monoclinic HfO₂ (P2₁/c, monoclinic), complex formed by Zr substituting for Hf and the N interstitial (Zr_{Hf}–Nᵢ), charge +2, spin 1/2, about C1 symmetry; PBEsol on HSE06 geometries; integrated spin density summed over all Hf sites 0.04 electrons; integrated spin density summed over all N sites 0.61 electrons; integrated spin density summed over all O sites 0.36 electrons; integrated spin density summed over all Zr sites -0.01 electrons